La6Hf2Sc (space group Immm) by r2SCAN → average DOS within approximately ±0.4 eV of the Fermi level 1.413 states/eV per atom, formation energy referenced to the Immm phases of La2Sc and La2Hf -2.518 meV/atom
PtSe2Br2 (space group C2/m) by r2SCAN+D3(BJ) (remark: doubtful) → conduction-band effective mass 1.21 m₀
Sc2PbHfO6 (space group R3), cadmium dopant on a scandium site (CdSc) (site 2 of 2), on 1 of 8 sublattice sites by r2SCAN → substitution energy 7.60 eV
RuCoPbO6 (space group P312), neutral O vacancy, 27-atom cell by PBEsol+DMFT → long-time d-shell moment in the paramagnet (maximum over sites) 1.468 μB, largest instantaneous d-shell magnetic moment 2.131 μB
(110) Rb2LiAlH6 surface (space group Fm-3m), 5.6 Å thick film by PBEsol → E_surf 0.38 J/m²
Na3FeSiCO7 (space group P21/m) by HISS (remark: not the ground state) → total magnetic moment per atom 0.38 μB/atom
NaCaCrH6 (space group F-43m), neutral chromium-site vacancy (VCr), 36-atom supercell by r2SCAN → net μ_spin per cell 8.001 μB, highest spin magnetic moment among all atomic sites 2.747 μB
Ba2SrSb2 (space group P-3m1), bismuth dopant on an antimony site (BiSb), on 1 of 12 sublattice sites by r2SCAN → substitution energy 0.31 eV